Calculated properties

an isolated pair of neutral Ti and Os atoms, lowest electronic state found, spin-unrestricted; scalar-relativistic r²SCAN; ⟨S²⟩ at 0.7 Å: 0.00; ⟨S²⟩ at 0.8 Å: 0.00; ⟨S²⟩ at 0.9 Å: 0.00; ⟨S²⟩ at 1 Å: 0.00; ⟨S²⟩ at 1.1 Å: 0.00; ⟨S²⟩ at 1.2 Å: 0.00
Sc–Pd pair (neutral atoms, isolated), different orbitals for different spins, lowest state found; scalar-relativistic r²SCAN; ⟨S²⟩ at 1.2 Å: 0.77; ⟨S²⟩ at 1.3 Å: 0.77; ⟨S²⟩ at 1.4 Å: 0.76; ⟨S²⟩ at 1.5 Å: 0.76; ⟨S²⟩ at 1.6 Å: 0.76; ⟨S²⟩ at 1.8 Å: 0.77
Mg–Ir pair (neutral atoms, isolated), different orbitals for different spins, lowest state found; scalar-relativistic r²SCAN; ⟨S²⟩ at 0.25 Å: 0.75; ⟨S²⟩ at 0.3 Å: 0.75; ⟨S²⟩ at 0.35 Å: 0.76; ⟨S²⟩ at 0.4 Å: 0.76; ⟨S²⟩ at 0.45 Å: 0.76; ⟨S²⟩ at 0.5 Å: 0.76
Ar–Cs pair (neutral atoms, isolated), different orbitals for different spins, lowest state found; scalar-relativistic r²SCAN; ⟨S²⟩ at 0.25 Å: 0.79; ⟨S²⟩ at 0.3 Å: 4.02; ⟨S²⟩ at 0.35 Å: 0.75; ⟨S²⟩ at 0.4 Å: 0.75; ⟨S²⟩ at 0.45 Å: 0.76; ⟨S²⟩ at 0.5 Å: 0.76